Calculated properties

compound & space group & theory & effective density of valence states at 300 K [per cm³] & distance to the next valence band of its spin [eV] & distance to the valence top of the other spin [eV] \\
\hline
monoclinic MnV$_{3}$P$_{4}$O$_{16}$ & Pm, monoclinic & r2SCAN+U & 2.1e+20 & 0.03 & 1.96 \\